First-principles data

Compound & Case & Theory & Remark & Result \\
\hline
HfCl4 on an amorphous SiO2 film surface with [OH] = 4.1 nm⁻² & not dissociated, surface concentration 0.69E14 cm-2 & RPA+rSE@PBEsol//r2SCAN+rVV10 & not checked against measurements; distant slab atoms move, so it may depend on the cell's size; one small patch, and a learned potential made the glass; the surface is metastable, as it has a lower form & adsorption energy E_ads (negative = exothermic) -1.35 eV \\
Ti(OMe)4 adsorbed on hydroxylated monoclinic HfO2(-111), with 2.3 terminal OH and 2.3 bridging OH per nm² & coverage 0.76 per nm², intact & r2SCAN+rVV10 & not checked against measurements; counts from the monomer, though the vapour can be largely dimers; a bond of the surface opens & adsorption energy E_ads (negative = exothermic) -3.87 eV \\
MeNH2 adsorbed on fluorinated α-Al2O3(0001), with 15.3 bridging F per nm² & not dissociated, surface concentration 0.73E14 cm-2 & RPA@PBEsol//r2SCAN+rVV10 & not checked against measurements & adsorption energy E_ads (negative = exothermic) -0.17 eV \\
Mo(PhEt)2 adsorbed on Mo(111) & PhEt: ethylbenzene & RPBE//rev-vdW-DF2 & the same calculation in rev-vdW-DF2 missed its lab check; some starts fell apart, so it may be short-lived & E_ads (negative if bound) 0.34 eV; formation energy referenced to solid Mo and gas-phase CH4 and H2 19.14 eV \\
SiCl2 adsorbed on bare Si(100), with buckled dimers (p(2×2)) & coverage 0.85 per nm², intact & RPBE-D3//r2SCAN+rVV10 & the same calculation in r2SCAN+rVV10 missed its lab check; at best metastable, as a reacted form is lower in r2SCAN+rVV10 & adsorption energy E_ads (negative = exothermic) -2.17 eV \\
SiCl(CH3)3 on Ru(0001) & - & r2SCAN+rVV10//rev-vdW-DF2 & the same calculation in rev-vdW-DF2 missed its lab check & E_ads (negative if bound) -0.88 eV; ΔE_f [CH4(g)/SiH4(g)/HCl(g)/H2(g) reference] -1.22 eV \\